| Compound | Space group | Theory | Electron-phonon coupling constant λ |
|---|---|---|---|
| ZrRh | Cmcm, orthorhombic | linear response in r2SCAN | 0.55 |